Simulation summary

DD-PBE0 on HSE06 geometries run on monoclinic HfO2 (space group P21/c), La on Hf's site next to Nb on Hf's site, charge -1, spin 1/2, about C1 symmetry, nucleus: La with 7 O at 2.25 to 2.44 Å, part of the defect, 3.34 Å from the atom with the most spin finished: net spin on the atom (in its Voronoi cell) = 0.001 electrons